trigonal Mn₂Ga₃ (P3̄m1), -3.6% biaxial strain in the (0001) plane, other dimensions held; PBEsol+DMFT; largest lasting magnetic moment of any d shell in the paramagnetic regime: 1.515 μB; maximum equal-time d-shell moment: 2.391 μB; quasiparticle mass enhancement 1/Z: 3.225
YSc2In2N5 (C2/c); hybrid DFT (HSE06); calculated bandgap: 2.65 eV
Mn2Pd4SiGe (Amm2), spins alternating (110) planes; DFT (PBEsol); electronic density of states near the Fermi level (within about 0.4 eV): 0.483 states/eV per atom; maximum local spin moment: 3.767 μB; total energy relative to the ferromagnetically initialized calculation: 36.86 meV per Mn atom
trigonal bismuth telluride (P3̄m1), +1% biaxial strain in the (0001) plane; mBEEF; calculated lowest direct band-gap energy E_dir: 0.745 eV; vs experiment: unstrained Bi2Te3 (R-3m): smallest direct gap = 0.18 eV
Ba2LiAg3Sn4 (P-4m2); DFT (r2SCAN); formation energy from the elements: -0.44 eV per atom
tetragonal CoGaGe (P4/nmm); DFT (PBEsol); C13: 84.93 GPa; C33: 312.3 GPa; C44: 76.46 GPa; maximum local spin moment: 0.500 μB; magnetocrystalline anisotropy energy (positive for an easy axis): 0.020 meV atom⁻¹; E_MCA/V (easy axis positive): 0.224 MJ/m³
MgLa3O (Pm-3m), +1% uniaxial strain along [001]; DFT (PBEsol); electronic density of states near the Fermi level (within about 0.2 eV): 0.773 states/eV per atom; strain energy: 0.653 meV atom⁻¹; applied uniaxial stress (σ > 0 for tension): 0.857 GPa
hexagonal Co₄AgNi (P6̄m2); DFT (PBEsol); C13: 113.2 GPa; C33: 345.9 GPa; C44: 62.92 GPa; maximum local spin moment: 1.736 μB; Poisson's ratio (Voigt–Reuss–Hill average): 0.314; polycrystalline longitudinal elastic wave velocity v_l: 5.709 km/s
orthorhombic W₂Mo₂CrC₅ (Amm2), -4.5% biaxial strain in the (001) plane, other dimensions held; DFT (r2SCAN) (remark: doubtful); strain energy: 136.6 meV atom⁻¹
La2YCu3O6 (C2/m), +1.5% biaxial strain in the (001) plane; DFT (PBEsol); V/N: 17.0 Å³/atom
rhombohedral BiVCl₆ (R3̄); DFT (LDA); magnetic moment: 0.25 μ_B/atom
cubic CoIn (Pm3̄m); vdW-DF-cx; C12: 131.7 GPa; C44: 90.46 GPa; maximum local spin moment: 0.331 μB; Poisson's ratio (Voigt–Reuss–Hill average): 0.340; polycrystalline longitudinal elastic wave velocity v_l: 4.704 km/s; S-wave velocity of the polycrystalline material: 2.319 km/s
trigonal Nb₂SSeTe₂ (P3m1), P3m1 order with 20% unlike pairs; r2SCAN+rVV10; calculated bandgap: 0.00 eV
tetragonal Mn₂NiMg₃ (P4/mmm); PBEsol+DMFT; largest lasting magnetic moment of any d shell in the paramagnetic regime: 3.365 μB; maximum equal-time d-shell moment: 3.503 μB
tetragonal BaCu₂Ga₂ (P4/nmm); DFT (r2SCAN); formation energy from the elements: -0.25 eV per atom
Ti5MoCu4 (P4/mmm); DFT (PBEsol); V/N: 14.3 Å³/atom
NaCd2InS4 (I-42m); PET-MAD-S 1.6+D3(BJ) (machine-learned potential); softest optical mode frequency at q = 0 (negative if unstable): 60.60 cm-1
orthorhombic PtPdSi (Pnma); vdW-DF3-opt1; electronic density of states near the Fermi level (within about 0.4 eV): 0.186 states/eV per atom
Mg2BeZn2Te5 (I-4m2); optB86b-vdW; V/N: 29.3 Å³/atom
monoclinic CdHgZn₆Te₈ (Cm), +1.5% uniaxial strain along [010]; DFT (PBEsol); CBM effective mass: 0.06 m_0
orthorhombic Mn₅In (Cmmm); vdW-DF-C09; electronic density of states near the Fermi level (within about 0.2 eV): 1.010 states/eV per atom; electron spin polarization in an energy window around E_F: 3.31 %; maximum local spin moment: 2.905 μB
Co3Ge (P63/mmc); hybrid DFT (HSE06); electronic density of states near the Fermi level (within about 0.2 eV): 0.396 states/eV per atom; electron spin polarization in an energy window around E_F: -37.07 %; maximum local spin moment: 1.928 μB
orthorhombic In₂Ga₂SbTe₃ (Imm2); DFT (r2SCAN); electronic density of states near the Fermi level (within about 0.2 eV): 0.323 states/eV per atom
tetragonal Ti₃Ru₄ (I4/mmm); DFT (r2SCAN); V/N: 14.6 Å³/atom